- zirconium disilicide (ZrSi2) in Cmcm, No. 63, O substituting for Si in an off-center position, the 4c Si site whose nearest neighbor is Si at 2.60 Å: r²SCAN + defect scattering theory (remark: not checked against measurements) Tr(Δρ0)/(3c) (c → 0) 49.2 μΩ cm per at.%, Δρ0,a/c in the dilute limit 28.5 μΩ cm per at.%, Δρ0,b/c in the dilute limit 99.8 μΩ cm per at.%, Δρ0,c per at.% in the dilute limit 19.4 μΩ cm per at.%
- hydroxylated m-ZrO2(-111) surface (4.5 bridging OH/nm²), acetylacetone (enol) adsorbed, 1.33 nm² cell: optB88-vdW//r²SCAN+rVV10 (remark: not checked against measurements) molecular adsorption energy, E(surface + molecule) − E(surface) − E(molecule) -1.22 eV
- Ge (Fd-3m) with In on 1.56% of the Ge sites (6.8×10²⁰ cm⁻³), periodic array of neutral dopants, at the undoped r2SCAN lattice: DFT-r2SCAN mean linear eigenstrain of the cell 0.253 %, linear lattice strain per unit dopant concentration 3.71 Å³
- unsupported (0001) nanosheet of 6 cation layers taken from the wurtzite polymorph of AlN (P6_3mc), bare: LDA on r²SCAN+rVV10 geometries (remark: not checked against measurements; unsure, as the film's gap is nearly or fully closed in r2SCAN+rVV10; it may have no barrier to the lower form; only metastable) ΔE_vac (P+ surface minus P− surface) -2.04 eV
- β-gallium oxide in C2/m, No. 12, N(i) center, charge +1, spin 1, about Cs symmetry, nucleus: Ga with 5 O at 1.91 to 2.09 Å and 1 N at 2.04 Å, 2.04 Å from the atom with the most spin, mean of 2 alike: DFT-HSE06 (remark: the sign means little, as η is near 1) ⁶⁹Ga quadrupole coupling constant 9.47 MHz, η_EFG 0.92
- amorphous In-Zn oxide (In:Zn = 1:3), O atom (bonded to 4 Zn; 3.09 Å from the defect) at an O vacancy (charge +2; the missing O was bonded to 1 In and 3 Zn; nearest metals Zn at 1.9 Å, In at 2.6 Å, Zn at 2.7 Å, Zn at 2.7 Å and Zn at 3.1 Å): HSE06 on r²SCAN geometries (remark: such values missed their lab check; a learned potential made the glass) C_Q(¹⁷O) 1.55 MHz
- the gas-phase dissociation RuO2F2⁺ → RuOF2⁺ + O: ωB97M-V//ωB97X-D3(BJ) (remark: not checked against measurements; unsure, as CCSD(T) disagrees; a ground state's spin is unsure) ΔE_diss(0 K) 2.94 eV
- SiH2I2 adsorbed on TiN(111), with a full layer of NH in the places of the next N, coverage 1.08 per nm², reacted: split into SiH2 (on N) and 2 × I (unbound), 2 I-Si bonds opened: rev-vdW-DF2 (remark: not checked against measurements; an idealized termination; other products may be lower) adsorption energy with surface reaction, referenced to the gas-phase molecule (exothermic negative) -0.93 eV
- α-cristobalite SiO2(101) slab bearing 4.9 single silanols (≡Si-OH) per square nanometer of surface, loss peak (mostly the bend of OH bonded to Hf and Si) in the infrared difference spectrum (after less before, reacting groups only, field normal to the surface, 20 cm-1 line width) of the step O-HfCl3* + N2H4 → O-HfCl2(NHNH2)* + HCl (earlier: HfCl4 binds at O-H and loses Cl as HCl), 1.6 nm² cell: r²SCAN+rVV10 (remark: not checked against measurements; the product may have lower forms) loss of infrared intensity per cell, expressed as that of a single line of equal height 130 km/mol
- the reaction RuO2* → RuO* + O* on Ru(0001) precovered with 5.9 N per nm², 1.02 nm² cell: rev-vdW-DF2 (remark: this method missed its lab check on clean surfaces' barriers) activation energy (Ea) relative to the adsorbed reactant state 0.42 eV, reverse barrier referenced to the products adsorbed separately 0.89 eV, transition-state destabilization relative to the clean surface, both energies referenced to the gas (positive = less stable) 1.20 eV
- bare a-InGaZnO4, Cl atom (bonded to Ga of the surface) of reacted BCl3 (split into BCl2 (on O and Zn) and Cl (on Ga)), coverage 0.86 per nm²: HSE06 ΔSCF on r²SCAN+rVV10 geometries (remark: its lab check passed, but had no case like this; one small patch, and a learned potential made the glass; other products may be lower) binding energy Eb of the chlorine 2p3/2 level with respect to the vacuum level of the surface without adsorbates (calibrated to one measured line) 204.79 eV
- a-InGaZnO (In:Ga:Zn = 2:1:2), O atom (bonded to 1 In and 2 Zn; to 2 In and 2 Zn without the defect; 3.64 Å from the defect) at interstitial H (charge +1; as a hydroxyl; nearest metals In at 2.6 Å, In at 2.7 Å, Zn at 2.7 Å, Zn at 2.8 Å and Zn at 3.0 Å): DFT-r2SCAN (remark: such values missed their lab check; a learned potential made the glass; the sign means little, as η is near 1) C_Q(¹⁷O) -4.53 MHz, quadrupolar asymmetry 0.95
- a shorted capacitor of polar (Pca21) Hf0.5Zr0.5O2 (001) between Zr(0001) electrodes, 8 cation planes thick, ordered alloy, hcp Zr strained to fit the film, abrupt single-domain model, polarization counted from cubic fluorite: PBEsol with a finer k-mesh on r²SCAN+rVV10 geometries (remark: the same calculation in HSE06 missed its lab check; the electrode is strained by up to 6.6%; an electrode reconstructed) conduction-band offset from the electrode Fermi level (P away from the interface) 0.72 eV, conduction-band offset from the electrode Fermi level (P toward the interface) 1.16 eV, hole Schottky barrier height with polarization pointing away from the interface 3.32 eV, Φp (P pointing toward the interface) 2.88 eV
- beta-Si3N4 in P63/m, Os on Si's site, net spin 1 μB at charge +1 and 0 μB at charge 0: DFT-HSE06 mass-weighted lattice relaxation ΔQ between the +1 and 0 charge states 1.66 amu^½ Å, maximum displacement of any atom between the q = +1 and q = 0 geometries 0.10 Å
- the gas-phase dissociation Ru(CO)4(NCMe) → Ru(CO)4 + MeCN, NCMe: acetonitrile: r²SCAN-D4//ωB97X-D3(BJ) (remark: not checked against measurements) bond cleavage energy at 0 K 0.94 eV
- aqueous cleavage of the Ga-O bond of Ga(OH)2(H2O)-OZn(OH)(H2O)2 (a cluster model of an oxide of In, Ga, Zn or Sn, such as IGZO or ITO) by OH⁻, 3 further explicit waters, etchant at 1 mol/L, hydrolysis: r²SCAN-D4/SMD//B3LYP-D4 (remark: this method missed its lab check; the change with temperature is unreliable; the metal has fewer neighbors than in many solids, so may react far more easily than its film; the metal may hold too few waters; ωB97M-V's barriers on metals are below measured ones; forms with a further bridge, which can be much lower, were left out) decadic logarithm of the Eyring–Polanyi rate per bond in s⁻¹ at 80 °C with etchant at 1 mol dm⁻³ 7.4